Computed values

DFT-PBE run on (112̄0)-oriented ordered PbS₀.₈Te₀.₂ surface in R3̄m, 8.6 Å film finished: conduction band minimum below the vacuum level = 3.36 eV
DFT-PBE run on (100)-oriented PbFCl-type LaOCl surface, 10.3 Å film finished: conduction band minimum below the vacuum level = 1.63 eV
DFT-PBEsol run on (110)-oriented chalcopyrite SnZnAs₂ surface in I4̄2d, 4.1 Å film finished: conduction band minimum below the vacuum level = 4.27 eV
DFT (LDA) run on (101)-oriented ordered Mg₂Si₀.₅Ge₀.₅ surface in P4/mmm, 7.2 Å film finished: conduction band minimum below the vacuum level = 2.95 eV
DFT (LDA) run on HfO2 in P42/nmc, (100) surface, 9.0 Å film finished: conduction band minimum below the vacuum level = 2.50 eV [expt.: HfO2 (phase not stated): electron affinity 2.5 eV]
DFT (LDA) run on (112̄0)-oriented ordered In₀.₅Al₀.₅P surface in R3m, 4.0 Å film finished: conduction band minimum below the vacuum level = 3.96 eV
LAK run on (010)-oriented AlAgO₂ surface in Pna2₁, 3.4 Å film finished: conduction band minimum below the vacuum level = 4.40 eV
rev-vdW-DF2 run on CrSiTe₃ in R3̄, sheet, 1 layer finished: conduction band minimum below the vacuum level = 4.70 eV
DFT-PBEsol run on (110)-oriented zinc blende CdSe surface, 4.3 Å film finished: conduction band minimum below the vacuum level = 3.84 eV [expt.: CdSe (hexagonal, P63mc): electron affinity 4.95 eV]
DFT-PBEsol run on (112̄0)-oriented AlGa₂PAs₂ surface in P3m1, 6.0 Å film finished: conduction band minimum below the vacuum level = 5.01 eV
DFT-PBE run on Hg2AsI in R3m, (11-20) surface, 6.7 Å film finished: conduction band minimum below the vacuum level = 3.27 eV
optB88-vdW run on WSTe in Cm, sheet, 1 layer (remark: doubtful) finished: conduction band minimum below the vacuum level = 3.32 eV
DFT-HSE06 run on Zn2NCl in R3m, sheet, 2 layers (remark: doubtful) finished: conduction band minimum below the vacuum level = 3.21 eV
DFT-PBEsol run on (010)-oriented Ta₂O₅ surface in Pmmn, 19.5 Å film finished: conduction band minimum below the vacuum level = 4.75 eV [expt.: Ta2O5 (phase not stated): electron affinity 3.3 eV]
vdW-DF-cx run on In₆Se₅S in Cm, sheet, 2 layers (remark: doubtful) finished: conduction band minimum below the vacuum level = 4.62 eV
HSE06@PBE run on GaS in R3m, sheet, 4 layers finished: conduction band minimum below the vacuum level = 3.70 eV
DFT (LDA) run on β-TaNO in P21/c, (001) surface, 10.1 Å film finished: conduction band minimum below the vacuum level = 5.47 eV
DFT (LDA) run on (101̄0)-oriented 4H-SiC surface in P6₃mc, 10.7 Å film, hydrogen-capped finished: conduction band minimum below the vacuum level = 2.33 eV
r2SCAN+D3(BJ) run on (110)-oriented Nowotny–Juza ZnLiP surface, 6.1 Å film finished: conduction band minimum below the vacuum level = 3.35 eV
DFT-PBE run on (010)-oriented monoclinic ZrO₂ surface, 7.9 Å film finished: conduction band minimum below the vacuum level = 1.65 eV [expt.: ZrO2 (phase not stated): electron affinity 2.4 eV]
HSE06@PBE run on (112̄0)-oriented lithium niobate-type ZnGeO₃ surface, 10.2 Å film finished: conduction band minimum below the vacuum level = 5.73 eV
HSE06@PBE run on Bi5SbTe9, neutral Te vacancy (site 7 of 9) in a sheet, 30-atom cell finished: conduction band minimum below the vacuum level = 4.18 eV
RPBE run on TiCl3, Sn substituting for Ti in a sheet, 12.5% Sn finished: conduction band minimum below the vacuum level = 5.09 eV
DFT-PBE run on (101̄0)-oriented LiAgCl₂ surface in R3̄m, 4.3 Å film finished: conduction band minimum below the vacuum level = 3.71 eV